We ran rev-vdW-DF2//r2SCAN+rVV10 on the reaction O-SiHCl2* + H → O-SiHCl* + HCl (ligand's removal by a hydrogen atom; following O-H* + SiHCl3 → O-SiHCl2* + HCl; the grafted Si is bonded to one O of the surface) on α-cristobalite SiO2(101) slab with 4.9 single Si–OH groups per square nanometer of surface (computational cell spanning 1.63 nm^2) (remark: not checked against measurements) and found that its reaction energy (from the separated reactants to the separated products) is 0.16 eV, its reaction energy (from the separated reactants to the adsorbed products, before desorption) is -0.20 eV and its desorption energy of the gaseous product is 0.36 eV. We ran scalar-relativistic r2SCAN on a pair of neutral Ca and Ir atoms in vacuum (lowest electronic state obtained, classical binary collision, repulsive part of the potential only, energy in the centre-of-mass frame) (remark: not checked against measurements) and found that its momentum-transfer cross section (at 100 eV) is 4.08 Å², its momentum-transfer cross section (at 300 eV) is 2.65 Å², its momentum-transfer cross section (at 1000 eV) is 1.50 Å² and its momentum-transfer cross section (at 3000 eV) is 0.791 Å². When surface decomposition of CHOH* to HCO* + H* on the Si termination of tetragonal-phase WSi2(112) is calculated with optB88-vdW//rev-vdW-DF2 (remark: the same calculation in rev-vdW-DF2 missed its lab check; the surface itself rearranges), the activation barrier from the adsorbed reactant is 0.83 eV. We ran r2SCAN on a Ga atom (bonded to 4 O; 3.84 Å from the defect) at interstitial H (charge -1; as H on metal; nearest metals Zn at 1.7 Å, Zn at 1.7 Å, Zn at 1.8 Å, In at 2.9 Å and Zn at 3.3 Å) in amorphous In-Ga-Zn oxide (In:Ga:Zn = 5:1:6) (remark: not checked against measurements; a learned potential made the glass; usually not the lowest form at this charge; includes a lasting rearrangement of the glass; without the cell's charged background, about 0.2 eV higher per unit of positive charge; with the core hole its sign may differ) and found that its initial-state Ga 1s binding-energy shift (relative to its element's mean in the defect-free film) is -0.09 eV and its initial-state Ga 1s binding-energy shift (relative to the same atom without the defect) is 0.08 eV. We ran ωB97M-V/SMD//B3LYP-D4 on Si(AsH2)(SiH3)(OH)–SiH3 in an aqueous environment (prior to attack on the bond marked by the dash) and found that its Si-Si Wiberg bond order (bond to the leaving group) is 0.95, its intrinsic atomic orbital charge on the central Si is 0.63 e, its intrinsic atomic orbital charge on the leaving Si is 0.35 e, its HOMO energy is -8.806 eV and its LUMO energy (may be a diffuse state) is 0.796 eV. We ran r2SCAN on r2SCAN+rVV10 geometries on an m-Hf0.5Zr0.5O2 (-111) slab in vacuum (P21/c, 6 cation layers) (Hf and Zr in alternate planes, bare, doped with 2 La for Hf and 1 O vacancy per 44 Å² cell, dopants in the second cation layer) (remark: the same calculation in r2SCAN+rVV10 missed its lab check; includes a move of the O vacancy to the surface) and found that its segregation energy from the film's middle (negative if favorable) is -0.322 eV per La. When a surface Rh atom (bonded to 9 Rh, and to N of the adsorbate; 0.1 Å above the adsorbate-free surface's top heavy atom; one of 3 alike) beside intact adsorbed benzotriazole on pristine Rh(111) (adsorbed at an areal density of 1.01/nm²) is calculated with PBEsol ΔSCF on r2SCAN+rVV10 geometries (remark: its lab check passed, but had no case like this), the core-level Rh 3d5/2 binding energy (from the Fermi level, calibrated to one measured line) is 306.94 eV and the core-level Rh 3d5/2 binding-energy shift (relative to the substrate's own line) is -0.28 eV. We ran HISS on a peroxide O-O dimer (self-trapped holes, defect charge +2) in amorphous Ga-Zn-O (5:1 Ga:Zn) (on atoms no more than a few Å from an O site at the VB top that originally had Ga–O bonds of 1.88 and 1.91 Å and one Zn–O bond of 1.92 Å) (remark: a learned potential made the glass; not checked against measurements, and a related check on crystals missed; one site in one model) and found that its transition level below conduction band (+2/0) is 3.06 eV and its transition level above valence band (+2/0) is 1.20 eV. When the reaction MoOCl4 → MoOCl3* + Cl* at a full inhibitor layer of butanal (bound by butanal → C4H7O* + ½ H2; 5.9 per nm²), less one molecule per cell, on bare Mo(110) surface (1.54 nm² periodic slab model) is calculated with optB88-vdW//r2SCAN+rVV10 (remark: not checked against measurements; from a constrained structure, not a true saddle; the top may be a constrained point on the way into the layer), the transition-state energy (relative to the separated reactants) is -1.07 eV. When the hydrolytic cleavage of the Si-Si bond of Si(OH)3-SiH3 in liquid water (cluster model for Si) (4 additional explicit water molecules, pure water, associative mechanism) is calculated with PBE0-D3(BJ)/SMD//B3LYP-D4 (remark: this method missed its lab check), the Gibbs energy of the reactant complex relative to the separated reactants (25 °C) is 8.3 kJ/mol, the Gibbs energy of the intermediate relative to the separated reactants (adduct, 25 °C) is 56.6 kJ/mol, the Gibbs energy of the second transition state relative to the separated reactants (Si-Si breaks and 2 H transfers, 25 °C) is 88.6 kJ/mol and the Gibbs energy of the product complex relative to the separated reactants (25 °C) is -81.7 kJ/mol. We ran r2SCAN on a Ga atom (bonded to 4 O; 3.49 Å from the defect) at an O vacancy holding two H (charge 0; as two H on metals; the missing O was bonded to 2 Ga and 1 Zn; nearest metals Ga at 1.7 Å, Ga at 1.9 Å, Zn at 2.0 Å, Zn at 3.8 Å and In at 3.9 Å) in InGaZnO4 in the amorphous state (remark: such values missed their lab check; a learned potential made the glass) and found that its quadrupole coupling C_Q of ⁷¹Ga is 10.8 MHz and its field-gradient asymmetry η is 0.43. When the aqueous conversion of [Zn(C3H4N2)(H2O)5]²⁺ (octahedral, singlet, ligand bound by 1 ring N, protonated at ring N) to [Zn(C3H4N2)(H2O)4]²⁺ (trigonal bipyramidal, singlet, ligand bound by 1 ring N, protonated at ring N) (balanced by liquid water; ligand, in any protonation state: imidazole) is calculated with ωB97M-V/SMD//B3LYP-D4 with 12 explicit outer waters and a learned potential's vibrations (remark: not checked against measurements; unsure by about 10 kJ/mol), the standard Gibbs energy change at 25 °C is 4.0 kJ/mol. When HfCl4 adsorbed on a full inhibitor layer of acetic acid (bound by AcOH → C2H3O2* + ½ H2; 6.7 per nm²), less one molecule per cell, on bare Cu(111) surface (1.48 nm² periodic slab model) is calculated with r2SCAN+rVV10 (remark: not checked against measurements; the inhibitors move aside, over an unknown barrier), the molecular adsorption energy (negative if bound) is -2.28 eV. When an H atom (neighbours Zn at 1.68 Å (which has 3 O), In at 1.83 Å (5 O); nearest O at 2.66 and 2.77 Å) at an O vacancy holding one H (charge -1; as H on metal; the missing O was bonded to 3 In; nearest metals In at 1.8 Å, In at 2.0 Å, In at 2.5 Å, Zn at 2.6 Å and In at 3.6 Å) in amorphous In-Ga-Zn oxide (In:Ga:Zn = 3:1:1) is calculated with HSE06 on r2SCAN geometries (remark: such values missed their lab check, which had only other elements; a learned potential made the glass; metals trap two of the electrons, and in HSE06 such forms are almost never as stable as charge +1), the quadrupole coupling C_Q of ²H is 0.079 MHz and the field-gradient asymmetry η is 0.15. When gaseous VOCl3 (name: trichlorooxovanadium) is calculated with B2GP-PLYP-D3(BJ)//ωB97X-D3(BJ) (remark: not checked against measurements), the adiabatic ionization energy is 11.50 eV, the vertical electron affinity is 2.27 eV, the adiabatic electron affinity is 2.92 eV and the anion vertical detachment energy is 3.17 eV. When an oxygen divacancy in HfZrO4 (space group No. 7) (polar orthorhombic phase, Hf and Zr in alternate (001) planes, charge -1, spin 1/2, on the O site with 2 Hf and 2 Zr at a mean 2.19 Å and the O site with 2 Hf and 2 Zr at a mean 2.19 Å, about C1 symmetry, nucleus: Hf with 5 O at 2.03 to 2.21 Å, 3.31 Å from the atom with the most spin) is calculated with r2SCAN on HSE06 geometries (remark: this charge is never the stable one), the net spin on the atom (in its Voronoi cell) is 0.064 electrons. When the gas-phase dissociation Mo(NtBu)2(NH2)⁺ → Mo(NtBu)2⁺ + NH2 is calculated with ωB97M-V//ωB97X-D3(BJ) (remark: not checked against measurements), the dissociation energy at 0 K is 3.61 eV. We ran RPBE ΔSCF on r2SCAN+rVV10 geometries on a C atom (bonded to H and 2 C, and to 2 Ru of the surface) of intact adsorbed 3-hexyne on Ru(0001)-(1×1)-H with H in all fcc hollows (adsorbed at an areal density of 0.99/nm²) (remark: its lab check passed, but had no case like this; at best metastable, as a reacted form is lower; a bond of the surface opens) and found that its core-level C 1s binding energy (from the Fermi level, calibrated to one measured line) is 284.17 eV. We ran B2GP-PLYP-D3(BJ)//ωB97X-D3(BJ) on the gas-phase ion-pair formation e⁻ + Zn(acac)2 → Zn(acac)⁺ + acac⁻ + e⁻ (acac: acetylacetonato) (remark: not checked against measurements) and found that its thermochemical threshold energy at 0 K is 8.38 eV. When the gas-phase dissociative electron attachment e⁻ + SeCl(OiPr) → SeCl + OiPr⁻ is calculated with CCSD(T)//ωB97X-D3(BJ) (remark: not checked against measurements), the thermochemical threshold energy at 0 K is 0.68 eV. We ran scalar-relativistic Hartree-Fock on a pair of neutral Zn and Ba atoms in vacuum (most stable electronic state found within the spin-unrestricted approach) (remark: unlike r2SCAN's) and found that its net number of unpaired spins (0.3 Å apart) is 2, its net number of unpaired spins (0.35 Å apart) is 2 and its net number of unpaired spins (0.4 Å apart) is 2. When the dissociative (e,2e) reaction of gas-phase WCl6 leading to neutral WCl5 and the Cl⁺ ion is calculated with B2GP-PLYP-D3(BJ)//ωB97X-D3(BJ) (remark: not checked against measurements), the thermochemical threshold energy at 0 K is 15.20 eV. When the gas-phase dissociative ionization e⁻ + GaPhCl2 → GaCl2 + Ph⁺ + 2 e⁻ is calculated with PBE0-D3(BJ)//ωB97X-D3(BJ) (remark: not checked against measurements), the thermochemical threshold energy at 0 K is 11.80 eV. When rock-salt Al0.67Sc0.33N doped with 8.33 at.% In (cation basis) (no applied stress, one SQS realization with cell contents Al28Sc16In4N48) is calculated with PBEsol (remark: the same calculation in r2SCAN+rVV10 missed its lab check), the energy relative to the wurtzite phase is 82.8 meV per formula unit.